{"compound": "defect complex V_O + 2 H near the heterointerface of an amorphous HfO₂ film on amorphous In₂O₃", "system": "1.3 Å into the amorphous In2O3 from interface 1", "method": "r2SCAN", "remark": "one site in one model; a nearby site is lower; a lower state of another sort isn't counted; a lower structure may be missing; the passivant doesn't stay bonded at the defect; not checked against measurements", "EB (bound if positive) relative to 2 separate interstitial H atoms at 4.9 Å in a-In₂O₃, for EF = E_VBM(a-In₂O₃) [eV]": -2.05, "binding energy (positive if bound) relative to 2 separate atoms of interstitial H 4.9 Å into the amorphous In₂O₃, Fermi level at mid-gap of amorphous In₂O₃ [eV]": -2.05, "H binding energy, positive when bound, referenced to 2 separate H_i 4.9 Å into a-In₂O₃, EF at the CBM of a-In₂O₃ [eV]": -2.05}